Calculated properties

m-ZrO2, pair made of the O self-interstitial and O-site Cl, charge +1, on the O site with 3 Zr at 2.05 to 2.16 Å, atom: Zr with 6 O at 2.03 to 2.32 Å and 1 Cl at 2.45 Å, 2.5 Å from the defect
functional: r²SCAN
net Bader charge on Zr in the ground state: 2.61 e
shift in the QTAIM atomic charge of Zr from its value in the defect-free crystal: -0.05 e

HfZrO4 in Pc, F on O's site next to N on O's site, polar orthorhombic phase, Hf and Zr in alternate (001) planes, charge +2, on the O site with 2 Hf at 2.04 to 2.13 Å and 1 Zr at 2.17 Å and the O site with 2 Zr at 2.04 to 2.16 Å and 1 Hf at 2.13 Å
functional: r²SCAN
atoms-in-molecules (AIM) charge of one zirconium atom 1.8 Å from the defect's center: 2.60 e
atoms-in-molecules (AIM) charge of one oxygen atom 1.8 Å from the defect's center: -0.92 e
atoms-in-molecules (AIM) charge of one zirconium atom 2.5 Å from the defect's center: 2.64 e
atoms-in-molecules (AIM) charge of one oxygen atom 2.5 Å from the defect's center: -1.34 e
atoms-in-molecules (AIM) charge of one oxygen atom 2.6 Å from the defect's center: -1.32 e
atoms-in-molecules (AIM) charge of one oxygen atom 2.7 Å from the defect's center: -1.34 e

pristine MgO(100), Zr atom (bonded to 4 Cl, and to O of the surface) of intact adsorbed ZrCl4, coverage 0.71 per nm²
functional: r²SCAN on r²SCAN+rVV10 geometries
remark: a bond of the surface opens
net Bader charge of the zirconium atom in the ground state: 2.40 e

monoclinic HfO2 in P21/c, Zr on Hf's site next to a vacancy of O, charge +2, on the O site with 3 Hf at 2.04 to 2.14 Å, atom: Zr with 6 O at 2.03 to 2.21 Å, part of the defect
functional: r²SCAN
net Bader charge on Zr in the ground state: 2.61 e